Ho3Rh9Sn3Si2 (P-62m) by DFT (r2SCAN) (remark: 4f moments left out) => net moment 0.00 μB/atom